Simulation summary

With r²SCAN+rVV10, we obtain for Fe substituting for Co in Co2AlSi2 (space group P-3m1) (1 in 18) (remark: doubtful: it includes the strain energy of another functional's geometry) a substitution energy of 0.85 eV. Calculations on Cu on the Au site in Pd2AuGa2 (space group P4/mbm, No. 127) (site fraction 1/6) with PBEsol yield a substitution energy of 0.42 eV. Calculations on N on the C site in ScZrSnC (space group P-6m2, No. 187) (site fraction 1/8) with r2SCAN yield a substitution energy of -2.06 eV. With PBEsol, we obtain for Si on the Sn site (site 2 of 3) in Sn3Ge2 (space group F222, No. 22) (site fraction 1/18) a substitution energy of 0.21 eV. Calculations on V substituting for Ta in Sr2ZrTaO6 (space group P-1) (1 in 4) with r2SCAN yield a substitution energy of -1.35 eV. Calculations on Sb on the S site (site 2 of 3) in Mg2Pb4S3Se3 (space group P1, No. 1) (site fraction 1/6) with AM05 (remark: doubtful: it includes the strain energy of another functional's geometry) yield a substitution energy of 2.00 eV. With r²SCAN+rVV10, we obtain for B on the C site in RbCuC2 (space group P4_2/mmc, No. 131) (site fraction 1/16) (remark: doubtful: the cell isn't fully relaxed) a substitution energy of 2.22 eV. Calculations on Cd substituting for In (site 3 of 5) in In5Al2P7 (space group P1) (1 in 10) with PBEsol yield a substitution energy of 0.99 eV. With BEEF-vdW, we obtain for Ag on the Ni site in BaNiGa2 (space group Cmcm, No. 63) (site fraction 1/8) (remark: doubtful: it includes the strain energy of another functional's geometry) a substitution energy of 0.57 eV. Calculations on Pt substituting for Zn in ZnTe (space group P6422) (1 in 12) with r²SCAN+rVV10 (remark: doubtful) yield a substitution energy of 1.32 eV. With BEEF-vdW, we obtain for Bi substituting for Ta in CuAl2-type Ta2Ni (space group I4/mcm) (1 in 16) (remark: doubtful: it includes the strain energy of another functional's geometry) a substitution energy of 1.67 eV. Calculations on Pt on the Cu site in CoAu2CuSn4 (space group P2/m, No. 10) (site fraction 1/4) with optB88-vdW (remark: doubtful: it includes the strain energy of another functional's geometry) yield a substitution energy of -1.00 eV.